{"formula": "amorphous mixed oxide of indium, gallium and zinc in the atomic proportions 1:2:1", "case": "O atom (neighbours Ga at 1.86 Å (which has 4 O), Ga at 1.92 Å (5 O), In at 2.08 Å (6 O); 2.45 Å from the defect) at interstitial H (charge -1; as H on metal; nearest metals Zn at 1.7 Å, Ga at 1.9 Å, Ga at 2.5 Å, Ga at 2.8 Å and Zn at 3.1 Å)", "xc": "LAK ΔSCF on r2SCAN geometries", "remark": "not checked against measurements; a learned potential made the glass; usually not the lowest form at this charge; includes a lasting rearrangement of the glass; without the cell's charged background, about 0.2 eV higher per unit of positive charge", "O 1s core-level shift (CLS) from the mean O binding energy in the pristine film [eV]": -0.29}
{"formula": "hydroxylated (-111) surface of monoclinic HfO2 with 2.3 terminal and 2.3 bridging OH groups per nm²", "case": "O atom (bonded to C, and to Hf of the surface) of intact adsorbed MeCHO, adsorption density 0.76 nm⁻²", "xc": "r2SCAN ΔSCF on r2SCAN+rVV10 geometries", "remark": "not checked against measurements; a bond of the surface opens", "core-level O 1s binding-energy shift (relative to O bonded to C in gaseous MeCHO) [eV]": -2.76, "initial-state part of the O 1s shift (relative to O bonded to C in gaseous MeCHO) [eV]": -0.63, "final-state (screening) part of the O 1s shift (relative to O bonded to C in gaseous MeCHO) [eV]": -2.13}
{"formula": "monoclinic HfO2(001) slab supported on non-crystalline SiO2", "case": "O atom (bonded to 1 Si at 1.65 Å and 2 Hf at 2.11 to 2.44 Å; 1.5 Å from the defect's centre; 0.3 Å into the monoclinic HfO2 from the interface) at an O vacancy (charge +2; 1.8 Å into the monoclinic HfO2 from the interface) in a stack", "xc": "PBEsol ΔSCF on HSE06 geometries", "remark": "atoms' shifts narrowly missed their lab check; one small model of the interface; atoms move off their sites", "O 1s binding energy shift with respect to the average peak position within the monoclinic HfO2 without the defect [eV]": 1.57, "initial-state term of ΔEB(O 1s) relative to the mean EB inside defect-free monoclinic HfO2 [eV]": 0.93, "final-state contribution to the O 1s core-level shift relative to the average line inside defect-free monoclinic HfO2 [eV]": 0.64}
{"formula": "CH3-functionalized a-SiO2 with 4.1 Si-CH3 sites per nm²", "case": "O atom (in a molecule with no bond to the surface; bonded to C) of intact adsorbed benzaldehyde, adsorption density 0.69 nm⁻²", "xc": "PBEsol ΔSCF on r2SCAN+rVV10 geometries", "remark": "not checked against measurements; one small patch, and a learned potential made the glass; at best metastable, as a reacted form is lower", "core-level O 1s binding-energy shift (relative to O bonded to C in gaseous benzaldehyde) [eV]": -1.16}
{"formula": "InGaZnO4", "sg": "P2/m", "case": "defect pair of a Sn dopant on a Ga site and a vacancy on the Ga sublattice, Ga and Zn ordered in rows, charge -2, atom: O with 2 Zn at 1.91 Å and 1 Sn at 1.98 Å, 2.0 Å from the defect", "xc": "r2SCAN ΔSCF", "remark": "such values missed their lab check", "oxygen 1s core-electron binding energy minus its value at the same site in the defect-free lattice [eV]": -1.13, "O 1s core-level shift with respect to the site-averaged pristine bulk value [eV]": -1.06, "initial-state O 1s binding-energy shift with respect to the corresponding site in the pristine crystal [eV]": -1.13, "screening contribution to the O 1s binding-energy shift with respect to the corresponding site in the pristine crystal [eV]": 0.00}
{"formula": "In-Zn-O in the amorphous phase (In:Zn at. ratio 2:1)", "case": "O atom (neighbours Zn at 2.01 Å (which has 4 O), In at 2.11 Å (5 O), In at 2.11 Å (6 O); 2.48 Å from the defect) at an O vacancy holding one H (charge -1; as H on metal; the missing O was bonded to 3 In and 1 Zn; nearest metals Zn at 1.8 Å, In at 1.8 Å, In at 2.2 Å, Zn at 2.9 Å and In at 3.2 Å)", "xc": "r2SCAN ΔSCF", "remark": "not checked against measurements; a learned potential made the glass; it may ionize in a larger cell; metals trap two of the electrons, and in HSE06 such forms are almost never as stable as charge +1; without the cell's charged background, about 0.2 eV higher per unit of positive charge", "O 1s core-level shift (CLS) from the mean O binding energy in the pristine film [eV]": -0.81}
{"formula": "Al2SiO5 on GaN(0001)", "case": "O atom (bonded to 1 Si at 1.59 Å and 1 Ga at 1.84 Å with an angle of 145°; 1.0 Å into the amorphous Al2SiO5 from the interface at the Ga face (0001) of GaN) in a stack", "xc": "HSE06 ΔSCF", "remark": "atoms' shifts narrowly missed their lab check; one small model of the interface", "O 1s XPS peak shift towards higher binding energy from the average position inside the amorphous Al2SiO5 [eV]": -1.19}
{"formula": "monoclinic ZrO2(001) on amorphous SiO2", "case": "O atom (bonded to 2 Si at 1.59 to 1.60 Å with an angle of 153°; 2.0 Å into the amorphous SiO2 from the interface) in a stack", "xc": "r2SCAN ΔSCF on HSE06 geometries", "remark": "atoms' shifts narrowly missed their lab check; one small model of the interface; includes this model's interface dipole", "O 1s core-level shift relative to the mean binding energy inside the monoclinic ZrO2 [eV]": 1.72}
{"formula": "structural model 4 of SiO2 on (001)-oriented Si", "case": "O atom (bonded to 3 Si at 1.74 to 1.83 Å; 1.8 Å from the defect's centre; 6.1 Å into the amorphous SiO2 from the interface) at a Si dangling bond (backed by three O) (charge +1; 4.3 Å into the amorphous SiO2 from the interface) in a stack", "xc": "HSE06 ΔSCF", "remark": "atoms' shifts narrowly missed their lab check; one small model of the interface", "O 1s BE shift (reference: mean peak position inside the amorphous SiO2, defect absent) [eV]": 2.81}
{"formula": "clean TiN(100) surface", "case": "O atom (bonded to H and C, and to Ti of the surface; donating an H bond to O) of intact adsorbed acetylacetone (enol), adsorption density 0.86 nm⁻²", "xc": "r2SCAN ΔSCF on r2SCAN+rVV10 geometries", "remark": "not checked against measurements", "core-level O 1s binding-energy shift (relative to O bonded to H and C in gaseous Hacac, after adding the adsorbate-free surface's work function) [eV]": -3.21, "initial-state part of the O 1s shift (relative to O bonded to H and C in gaseous Hacac, after adding the adsorbate-free surface's work function) [eV]": -0.84, "final-state (screening) part of the O 1s shift (relative to O bonded to H and C in gaseous Hacac, after adding the adsorbate-free surface's work function) [eV]": -2.37}
{"formula": "structural model 2 of GeO2 on (001)-oriented Ge", "case": "O atom (bonded to 2 Ge at 1.73 Å with an angle of 154°; 4.9 Å into the amorphous GeO2 from the interface) in a stack", "xc": "HSE06 ΔSCF", "remark": "atoms' shifts narrowly missed their lab check; one small model of the interface", "O 1s XPS peak shift towards higher binding energy from the average position inside the amorphous GeO2 [eV]": 0.12}
{"formula": "Si", "case": "defect pair of a substitutional S dopant and an O interstitial defect, charge 0, atom: O with 2 Si at 1.65 to 1.70 Å, part of the defect", "xc": "HSE06 ΔSCF on r2SCAN geometries", "remark": "such values missed their lab check; one k-point can split like atoms by about 0.3 eV", "O 1s core-level shift with respect to the oxygen interstitial in the 0 charge state [eV]": -0.17}
{"formula": "F-terminated amorphous Al2O3 (7.2 F nm⁻²)", "case": "O atom (bonded to 2 H, and to Al of the surface; donating an H bond to F) of intact adsorbed H2O, adsorption density 0.90 nm⁻²", "xc": "HSE06 ΔSCF on r2SCAN+rVV10 geometries", "remark": "not checked against measurements; one small patch, and a learned potential made the glass; the surface is metastable, as it has a lower form; a bond of the surface opens", "O 1s binding energy shift relative to O bonded to 2 H in gas-phase H2O [eV]": 1.83}
{"formula": "amorphous mixed oxide of indium, gallium and zinc in the atomic proportions 3:1:1", "case": "O atom (neighbours Zn at 1.90 Å (which has 4 O), Zn at 1.91 Å (5 O), In at 2.01 Å (4 O); 1.8 Å from the defect) at an O vacancy holding one H (charge -1; as H on metal; the missing O was bonded to 2 In and 2 Zn; nearest metals Ga at 1.6 Å, In at 1.6 Å, Zn at 2.1 Å, Ga at 3.2 Å and Zn at 3.4 Å)", "xc": "r2SCAN ΔSCF", "remark": "not checked against measurements; a learned potential made the glass; it may ionize in a larger cell; metals trap two of the electrons, and in HSE06 such forms are almost never as stable as charge +1; without the cell's charged background, about 0.2 eV higher per unit of positive charge", "O 1s core-level shift (CLS) from the mean O binding energy in the pristine film [eV]": -1.32}
{"formula": "beta-Si3N4", "case": "defect pair of an O dopant on a N site and a P dopant on a Si site, charge 0, on the N site with 3 Si at 1.73 Å, atom: O with 2 Si at 1.64 Å, part of the defect", "xc": "PBEsol ΔSCF on r2SCAN geometries", "remark": "such values missed their lab check", "O 1s core-level shift with respect to O_N in the +1 charge state [eV]": -2.40}
{"formula": "Ga-Zn-O in the amorphous phase (Ga:Zn at. ratio 1:5)", "case": "O atom (neighbours Ga at 1.77 Å (which has 3 O), Zn at 1.96 Å (4 O), Zn at 2.02 Å (4 O); 1.86 Å from the defect) at an O vacancy (charge +2; the missing O was bonded to 1 Ga and 2 Zn; nearest metals Zn at 2.0 Å, Ga at 2.0 Å, Zn at 2.5 Å, Zn at 3.2 Å and Ga at 3.2 Å)", "xc": "HSE06 ΔSCF on r2SCAN geometries", "remark": "not checked against measurements; a learned potential made the glass; without the cell's charged background, about 0.2 eV higher per unit of positive charge", "O 1s core-level shift (CLS) from the mean O binding energy in the pristine film [eV]": 0.78}
{"formula": "hydroxyl-covered monoclinic ZrO2(-111) with a bridging OH density of 4.5 × 10¹⁴ cm⁻²", "case": "O atom (in C4H10O3P; bonded to H and P, and to Zr of the surface; donating an H bond to O) of reacted BuPO3H2 (split into C4H10O3P (on Zr) and H (on O)), adsorption density 0.75 nm⁻²", "xc": "HSE06 ΔSCF on r2SCAN+rVV10 geometries", "remark": "not checked against measurements; other products may be lower", "core-level O 1s binding-energy shift (relative to O bonded to H and P in gaseous BuPO3H2) [eV]": -1.91}
{"formula": "SiO2/4H-SiC (polar faces, model 4)", "case": "O atom (bonded to 1 C at 1.47 Å and 1 Si at 1.67 Å with an angle of 120°; 0.6 Å into the amorphous SiO2 from the interface at the C face (000-1) of 4H-SiC) in a stack", "xc": "r2SCAN ΔSCF on HSE06 geometries", "remark": "atoms' shifts narrowly missed their lab check; one small model of the interface", "O 1s XPS peak shift towards higher binding energy from the average position inside the amorphous SiO2 [eV]": -0.58}
{"formula": "Al2O3 on the In-terminated (001) face of InP", "case": "O atom (bonded to 3 Al at 1.76 to 1.94 Å; 5.8 Å into the amorphous Al2O3 from the interface) in a stack", "xc": "r2SCAN ΔSCF on HSE06 geometries", "remark": "atoms' shifts narrowly missed their lab check; one small model of the interface", "O 1s XPS peak shift towards higher binding energy from the average position inside the amorphous Al2O3 [eV]": 0.09}
{"formula": "amorphous mixed oxide of indium, gallium and zinc in the atomic proportions 2:1:1", "case": "O atom (neighbours Ga at 1.91 Å (which has 5 O), In at 2.06 Å (5 O), In at 2.09 Å (5 O)), defect-free quenched configuration #1", "xc": "HSE06 ΔSCF on r2SCAN geometries", "remark": "not checked against measurements; a learned potential made the glass", "O 1s core-level shift (CLS) from the mean O binding energy in the pristine film [eV]": 0.07}
{"formula": "In-Zn-O in the amorphous phase (In:Zn at. ratio 1:5)", "case": "random atom, undefected", "xc": "HSE06 ΔSCF on r2SCAN geometries", "remark": "not checked against measurements; a learned potential made the glass", "O 1s core-level binding energy shift relative to the O average in the defect-free film (maximum over 16 sites) [eV]": 0.68, "1σ scatter in ΔEB(O 1s) over 16 sites [eV]": 0.35, "mean core-level binding-energy shift ΔEB of O 1s (3 sites bonded to 2 In and 2 Zn, zero at the O average of the defect-free film) [eV]": -0.24, "mean core-level binding-energy shift ΔEB of O 1s (7 sites bonded to 1 In and 3 Zn, zero at the O average of the defect-free film) [eV]": 0.21, "mean O 1s core-level binding-energy shift over the 5 sites bonded to 4 Zn (relative to the O mean in the defect-free film) [eV]": -0.01, "mean Zn 2p core-level binding-energy shift over 4 sites (relative to the Zn mean in the defect-free film) [eV]": 0.06}
{"formula": "rutile SnO2", "case": "defect pair of a Nb dopant on a Sn site and a Zn dopant on a Sn site, charge -1, atom: O with 1 Nb at 1.87 Å, 1 Sn at 2.05 Å and 1 Zn at 2.32 Å, 1.9 Å from the defect", "xc": "HSE06 ΔSCF on r2SCAN geometries", "remark": "such values missed their lab check", "O 1s core-level binding energy shift from the defect-free crystal [eV]": -0.51}
{"formula": "Si(001)/SiO2/ZrO2 stack", "case": "O atom (bonded to 3 Zr at 2.04 to 2.18 Å; 1.3 Å into the amorphous ZrO2 from the SiO2/ZrO2 interface nearest the channel's lower face) in a stack", "xc": "r2SCAN ΔSCF on HSE06 geometries", "remark": "atoms' shifts narrowly missed their lab check; one small model of the interface; a final state kept from drawing electrons into an empty level; includes this model's interface dipole", "O 1s core-electron binding-energy shift ΔEb against the interior average of the amorphous SiO2 on the top face of the channel [eV]": -1.57}
{"formula": "Si(001)/SiO2/HfO2 stack", "case": "O atom (bonded to 3 Hf at 2.08 to 2.16 Å; 4.3 Å into the amorphous HfO2 from the SiO2/HfO2 interface nearest the channel's upper face) in a stack", "xc": "r2SCAN ΔSCF on HSE06 geometries", "remark": "atoms' shifts narrowly missed their lab check; one small model of the interface; includes this model's interface dipole", "O 1s core-electron binding-energy shift ΔEb against the interior average of the amorphous SiO2 on the top face of the channel [eV]": -1.68}